r2SCAN+rVV10 run on Th2Mo (I4/mcm), (110) surface finished: surface energy per unit area = 1.4 J m⁻²